Computed values

Compound, Case, Functional, Remark, log10 of the ratio of the uptake rate on Ru(0001) to that on SiOCH at 150 °C, log10 of the ratio of the uptake rate on Ru(0001) to that on SiOCH at 250 °C, log10 of the ratio of the uptake rate on Ru(0001) to that on SiOCH at 350 °C
"Ru(0001) (bare) versus SiOCH, represented by methylated amorphous SiO2 with 2.8 Si–CH3 and 1.4 OH per nm²", "initial uptake of RuO4 after the inhibitor butyl(dimethylamino)dimethylsilane (100 Pa; a layer with a one-molecule gap in each cell wherever it stays, which leaves SiOCH with none), precursor at 10 Pa", transition-state theory on optB88-vdW//r²SCAN+rVV10 (no better than guessing on published processes), "r2SCAN+rVV10 missed its lab check on sticking probabilities; first steps on ideal surfaces, not a film's selectivity; one patch of a glass that a learned potential made; the slab may have a lower form; this approach missed its lab check on selectivity; uptake on Ru(0001) may be too high; uptake on SiOCH may be too low", 12.0, 10.5, 9.5